DFT results

| compound | space group | functional | remark | energy of formation [eV per atom] |
|---|---|---|---|---|
| Sr<sub>2</sub>GeTe<sub>2</sub>F<sub>2</sub> | P-4m2 | rSCAN | doubtful: it includes the strain energy of another functional's geometry | -2.30 |
| Y<sub>2</sub>CuAl<sub>3</sub> | P3m1 | SG4 | - | -0.44 |
| BaTiAs<sub>2</sub>O<sub>8</sub> | P-3 | SCAN | doubtful: it includes the strain energy of another functional's geometry | -2.32 |
| SrCaMgPSb | Cmc2<sub>1</sub> | PET-MAD-S 1.6 (machine-learned potential) | - | -1.19 |
| Ta<sub>2</sub>W<sub>2</sub>Cu | I4/mmm | PET-OMat-S (machine-learned potential) | - | 0.06 |
| TiAuIn<sub>2</sub> | P4/mmm | LDA | - | -0.30 |
| LaTaC<sub>2</sub> | R-3m | PET-OMat-S (machine-learned potential) | - | -0.24 |
| MgVGe | P4/nmm | optPBE-vdW | - | -0.26 |
| HfNi<sub>2</sub>Cu | I-4m2 | SevenNet-l3i5 (machine-learned potential) | - | -0.40 |
| ordered Sc<sub>2</sub>In<sub>0.5</sub>Al<sub>0.5</sub> | P-6m2 | PET-OMat-S (machine-learned potential) | - | -0.36 |
| InGa<sub>2</sub>As<sub>3</sub> | P6<sub>3</sub>mc | PET-OMAD-S (machine-learned potential) | - | -0.25 |
| RbIrS<sub>2</sub> | R-3m | r2SCAN | - | -0.86 |
| CsLiSe | P-6m2 | LDA | - | -1.20 |
| RaMg<sub>2</sub>SeS<sub>2</sub> | Immm | r2SCAN | - | -1.84 |
| Ca<sub>2</sub>Pd<sub>2</sub>Li | Immm | vdW-DF-cx | doubtful: it includes the strain energy of another functional's geometry | -0.56 |
| Rb2TiBr2Cl4 | I4/mmm | MS1 | - | -1.85 |
| RaAgSF | P4/nmm | HSE06 | - | -2.10 |
| Ga<sub>3</sub>AlP<sub>2</sub>Bi<sub>2</sub> | R3m | PBEsol | - | -0.05 |
| Ti<sub>5</sub>S<sub>4</sub> | I4/m | r2SCAN | - | -1.45 |
| Ti<sub>6</sub>CN<sub>5</sub> | P-31m | LDA | - | -1.86 |
| Sc2ZnGa | P4/mmm | PET-OMAD-S (machine-learned potential) | - | -0.55 |
| Ta<sub>3</sub>MoAl<sub>2</sub>C<sub>2</sub> | P3m1 | HSE06 | doubtful: it includes the strain energy of another functional's geometry | -0.54 |
| MoIr<sub>2</sub> | Cmcm | HSE06 | - | -0.37 |
| AuRhF<sub>4</sub> | Cmmm | r²SCAN+D3(BJ)-ATM | - | -1.24 |